[r2SCAN] Hf4CO (P21/c): volumetric mass density = 13.07 g/cc, E_compound − E_competing phases = 62 meV atom⁻¹, atomization energy per atom = 7.28 eV atom⁻¹, DOS(E_F) = 0.31 per eV per atom
[r²SCAN+rVV10] ZrCoGe (Pnma): volumetric mass density = 7.97 g/cc, E_compound − E_competing phases = -53 meV atom⁻¹, atomization energy per atom = 5.70 eV atom⁻¹, DOS(E_F) = 0.64 per eV per atom
[r2SCAN] Ni3Cu2Ga (Cmmm): volumetric mass density = 9.24 g/cc, E_compound − E_competing phases = 43 meV atom⁻¹, atomization energy per atom = 4.24 eV atom⁻¹, DOS(E_F) = 0.53 per eV per atom
[r2SCAN] geikielite (MgTiO3) (R-3): volumetric mass density = 3.90 g/cc, E_compound − E_competing phases = -20 meV atom⁻¹, atomization energy per atom = 6.22 eV atom⁻¹; vs experimental value: density 3.85 g/cm³
[r2SCAN] ordered ScIn0.5Al0.5 (P4/mmm): volumetric mass density = 4.62 g/cc, E_compound − E_competing phases = 9 meV atom⁻¹, atomization energy per atom = 4.02 eV atom⁻¹, DOS(E_F) = 0.54 per eV per atom
[r2SCAN] YAl3N4 (Cm): volumetric mass density = 3.84 g/cc, E_compound − E_competing phases = 276 meV atom⁻¹, atomization energy per atom = 5.69 eV atom⁻¹
[r²SCAN+rVV10] BaYCuTe3 (Cmcm): volumetric mass density = 6.01 g/cc, E_compound − E_competing phases = -33 meV atom⁻¹, atomization energy per atom = 4.50 eV atom⁻¹
[r²SCAN+rVV10] NaAl(PO4)F (C2/c): volumetric mass density = 3.36 g/cc, E_compound − E_competing phases = -33 meV atom⁻¹, atomization energy per atom = 5.58 eV atom⁻¹; vs experimental value: density 3.29 g/cm³ (lacroixite, monoclinic)